When the band of the umbrella of CH3 bonded to Si (3 modes per cell) at the reacting site before the step O-SiMe3* + MoO2Cl2 → O-MoO2Cl* + SiMe3Cl (earlier: SiMe3(NMe2) binds at O-H and loses NMe2 as HNMe2) on α-cristobalite SiO₂(101) surface with 4.9 single silanol groups per nm² (1.6 nm² surface cell) is calculated with PBEsol (remark: not checked against measurements), the infrared intensity (per cell, field normal to the surface) is 20 km/mol.